| crystal | system | theory | remark | net Bader charge of the silicon atom under attack [e] | AIM charge on the bromine atom from the reactant molecule [e] |
|---|---|---|---|---|---|
| hydrogenated amorphous silicon carbide (SiC:H) with 42% H (modelled as Si40C44H60) | reaction Si-H + HBr → Si-Br + H2 of one molecule with one Si-H bond, at one 1.48 Å bond picked as typical, with the attacked Si bonded to 1 H, 1 C and 2 Si, and the leaving H to 1 Si, in the product | r²SCAN+rVV10 | the glass is a bond-switching model | 0.86 | -0.67 |